Calculated properties

r2SCAN gives SnNF (F-43m) a ν$_{H}$ of 0.281, a polycrystalline longitudinal elastic wave velocity v$_{l}$ of 6.338 km s⁻¹, a speed of sound (shear waves, polycrystal) of 3.498 km s⁻¹ and a θ$_{D}$ from the mean sound velocity of 509.0 K.
PBEsol gives TiO2 (Fm-3m) (on the lattice of HfO2) a ν$_{H}$ of 0.348. Experimentally, unstrained TiO2 (rutile, P42/mnm) has a Poisson's ratio of 0.28.
PBEsol predicts that cubic perovskite cesium magnesium fluoride has a ν$_{H}$ of 0.257, a polycrystalline longitudinal elastic wave velocity v$_{l}$ of 5.105 km s⁻¹, a speed of sound (shear waves, polycrystal) of 2.919 km s⁻¹ and a θ$_{D}$ from the mean sound velocity of 394.9 K.
PBEsol gives rock-salt strontium telluride a ν$_{H}$ of 0.247, a polycrystalline longitudinal elastic wave velocity v$_{l}$ of 3.630 km s⁻¹, a speed of sound (shear waves, polycrystal) of 2.105 km s⁻¹ and a θ$_{D}$ from the mean sound velocity of 210.8 K.
PBE predicts that BaO2 (I4/mmm) (on the lattice of SrO2) has a ν$_{H}$ of 0.353.
r2SCAN predicts that B3 aluminum phosphide has a ν$_{H}$ of 0.259, an empirical Vickers hardness estimate of 7.870 GPa, a polycrystalline longitudinal elastic wave velocity v$_{l}$ of 8.265 km s⁻¹, a speed of sound (shear waves, polycrystal) of 4.711 km s⁻¹ and a θ$_{D}$ from the mean sound velocity of 569.6 K. In the lab, it shows a microindentation hardness of 5.5 GPa and a Debye temperature of 687 K (300 K).
SCAN gives cubic silver (#225) a ν$_{H}$ of 0.370, a polycrystalline longitudinal elastic wave velocity v$_{l}$ of 3.811 km s⁻¹, a speed of sound (shear waves, polycrystal) of 1.733 km s⁻¹ and a θ$_{D}$ from the mean sound velocity of 225.8 K. Experiment gives Ag (Fm-3m) a Poisson's ratio of 0.37 (fcc), a longitudinal speed of sound of 3650 m/s (298 K), a transverse speed of sound of 1660 m/s and a Debye temperature of 225 K (fcc).
PBEsol predicts that Mg4GeSiO8 (F-43m) (on the lattice of Mg4SnSiO8) has a ν$_{H}$ of 0.209, a polycrystalline longitudinal elastic wave velocity v$_{l}$ of 8.242 km s⁻¹, a speed of sound (shear waves, polycrystal) of 4.998 km s⁻¹ and a θ$_{D}$ from the mean sound velocity of 752.7 K.